DFT results

formula & system & functional & remark & energy of the transition state relative to the neutral passivated site alone and a free H atom [eV] \\
\hline
an As dangling bond (backed by two Ga and one As) near the interface of Al2O3 on As-terminated GaAs(001) & 1.2 Å into the GaAs from interface 1, the upper As-terminated (001) face of GaAs against Al2O3, total charge 0, reaction: among the atoms of As• + HCl, a step that breaks Cl-H and forms As-H & RPBE & one path at one site in one model; a more direct path may be much lower; not checked against measurements & -1.15 \\